Within MACE-MPA-0 (machine-learned potential), Si4C3Sn (P3m1, #156) is found to have a cell volume per atom of 13.4 Å3/atom. Within PBEsol, the (0 1 0) facet of TaNbP2 (tantalum niobium phosphide) (Cm, #8) (8.3 Å slab) is found to have an average nearest-neighbor distance of 2.457 Å, a slab thickness d between the centres of the outermost atoms of 6.633 Å and a smallest interatomic separation of 2.371 Å. P on the S site (P_S) in 1T-niobium(IV) sulfide (1-in-18 doping, with +1% equibiaxial strain parallel to (0001)) was studied in PBE+D3(BJ), where its density of states within about 0.4 eV of the Fermi energy equals 0.511 states/eV per atom. Within PET-OMat-S (machine-learned potential), Mg6SeSTe4 (Cm, #8) is found to have a Hill-averaged shear modulus GH of 32.72 GPa, a polycrystalline Young's modulus (Hill) of 80.82 GPa, a maximum phonon frequency at Γ (simulation cell) of 301.0 cm^-1, an E_mix (ref. Mg3SeTe2 and Mg3STe2, both C2/m) of 0.861 meV per atom, a VRH Poisson's ratio of 0.235 and a vL (polycrystal) of 4.641 km/s. Within PW91, a neutral Co monovacancy (V_Co) in ε-cobalt monosilicide (supercell size: 32 atoms) is found to have a calculated HOMO-LUMO energy gap ΔEHL of 0.000 eV. Within LDA, a 2D slab of LaYTe6 (lanthanum yttrium telluride) (Amm2, #38) (1-layer) is found to have a work function of 5.23 eV. Measurements on GaP (F-43m) find an electron affinity of 4 eV (300 K). Within PBE, the (10-10) facet of wurtzite gallium monophosphide (P6_3mc, #186) (9.9 Å slab) is found to have an EA of 3.83 eV. A neutral native Ta interstitial (Ta_i) in TaWS4 (tantalum tungsten sulfide) (Cm, #8) (36-atom supercell, referenced to the pure elements) was studied in PBE+D3(BJ), where its E_form equals -1.82 eV.